According to DD-r2SCAN, Si on Al's site next to a vacancy of Al in wurtzite AlN [P63mc] (net spin 3 μB at charge +1 and 2 μB at charge 0) (remark: the spin is unsure) has a transition level above valence band (+1/0) of 1.91 eV and a transition level below conduction band (+1/0) of 4.73 eV.
At the hybrid DFT (HSE06) level, the (W$_{Hf}$ + H$_{i}$) complex in monoclinic hafnium(IV) oxide [P2$_1$/c] (total magnetization (μB): 1 for q = 0, 2 for q = -1) shows a transition level above valence band (0/-1) of 4.70 eV and a transition level below conduction band (0/-1) of 1.02 eV.
According to hybrid DFT (HSE06), the (Ge$_{Si}$ + Va$_{Si}$) complex in 4H-carborundum [P6$_3$mc] (both defect sites at hexagonal (h) Si positions, net magnetization 2 μB in charge state 0 and 3 μB in charge state -1, with charge state 0 in a metastable structure) (remark: the same atoms are lower as another defect; may be a broken-symmetry spin state; the pair isn't bound at some charges) has a transition level above valence band (0/-1) of 1.26 eV and a transition level below conduction band (0/-1) of 1.88 eV.
According to hybrid DFT (HSE06), In on Ga's site next to interstitial N in wurtzite GaN [P63mc] (net spin 2 μB at charge +1 and 1 μB at charge 0, in a metastable form at charge 0) (remark: the pair isn't bound at some charges) has a transition level above valence band (+1/0) of 2.02 eV and a transition level below conduction band (+1/0) of 1.19 eV.
According to DFT (r2SCAN), the point defect N$_{O}$ in monoclinic zirconium(IV) oxide [P2$_1$/c] (O site with Zr coordination number 3 and average bond distance 2.09 Å, supercell moment 1 μB for charge +4, 0 μB for charge +3, metastable atomic arrangement for charge +3) (remark: it has rearranged away from the named sites; one charge is never the lowest (negative U); this method missed its lab check) has a transition level above valence band (+4/+3) of 1.03 eV and a transition level below conduction band (+4/+3) of 3.13 eV.
According to HSE06 on r2SCAN geometries, an extra Fe atom in amorphous Si3N4 (mean over cells' lowest sites) (remark: not checked against measurements; a learned potential made the glass; the guest binds to a flaw of the glass in some cells; charge or spin leaves the guest in some cells; inside a band) has a transition level above valence band (+3/+2) of -0.04 eV.
According to r2SCAN with HSE06 band edges, the point defect Pd$_{Al}$ in zincblende aluminum monophosphide [F$\bar{4}$3m] (remark: less sure for a partly filled d or f shell) has a transition level above valence band (+1/0) of 0.68 eV, a transition level below conduction band (+1/0) of 1.60 eV, a transition level above valence band (0/-1) of 1.22 eV and a transition level below conduction band (0/-1) of 1.06 eV.
At the hybrid DFT (HSE06) level, the point defect Rh$_{Hf}$ in ordered Hf$_{0.5}$Zr$_{0.5}$O$_2$ [Cmmm] (remark: less sure for a partly filled d or f shell; the host's gap may be too narrow) shows a transition level above valence band (-2/-3) of 4.36 eV and a transition level below conduction band (-2/-3) of 1.00 eV.
At the hybrid DFT (HSE06) level, the (N$_{Si}$ + Se$_{Si}$) complex in elemental silicon (total magnetization (μB): 0 for q = +1, 1 for q = 0) (remark: depends on the cell's size) shows a transition level above valence band (+1/0) of 1.07 eV and a transition level below conduction band (+1/0) of 0.08 eV.
At the r2SCAN+rVV10 + spin-orbit coupling level, Mo-substitutional Bi in freestanding ML 2H-MoSe$_2$ (remark: such values missed their lab check) shows a transition level above valence band (+1/0) of -0.01 eV, a transition level below conduction band (+1/0) of 1.47 eV, a transition level relative to the vacuum level (+1/0) of -5.49 eV, a transition level above valence band (0/-1) of 0.77 eV, a transition level below conduction band (0/-1) of 0.69 eV and a transition level relative to the vacuum level (0/-1) of -4.71 eV.
At the G0W0 from r2SCAN + r2SCAN+rVV10 relaxation energies level, the point defect B$_{Se}$ in cristobalite-like germanium(IV) selenide [I$\bar{4}$2d] (remark: a charge may not be stable; not converged with the cell's size; not checked against measurements) shows a transition level above valence band (-1/-2) of 2.09 eV and a transition level above valence band (-2/-3) of 2.24 eV.
According to DD-RSH-CAM + a hydrogenic model with r2SCAN's band mass, the point defect C$_{P}$ in ordered Ga$_{0.25}$Al$_{0.75}$P [P$\bar{4}$3m] (ordered alloy) (remark: this method missed its lab check) has a transition level above valence band (0/-1) of 0.12 eV and a transition level below conduction band (0/-1) of 2.34 eV.